Task: estimate the DFT (r2SCAN) result for GeSe (space group C2/m).
Answer: computed band gap 0.00 eV
Measurements on GeSe (orthorhombic) find a band gap of 1.2 eV (approximate value).